Simulation summary

Crystal, System, Theory, Remark, Integrated s spin density within the atom's PAW sphere [electrons], p component of the local spin magnetization in the PAW sphere [electrons], d-orbital spin population in the atom's PAW sphere [electrons]
a-InGaZnO₄ cooled at a rate of 270 × 10¹² K/s, "In atom (neighbours O at 2.09, 2.12, 2.14, 2.25, 2.31 and 2.40 Å; nearest metal Zn at 2.99 Å; 2.75 Å from the defect) at interstitial H (charge 0; as H on metal; nearest metals Zn at 1.7 Å, Zn at 1.9 Å, In at 2.7 Å, Ga at 2.9 Å and Ga at 3.1 Å)", HSE06 on r2SCAN geometries, a learned potential made the glass; the structure isn't a minimum in HSE06; this form is never the stable one in HSE06, -0.002, -0.002, -0.001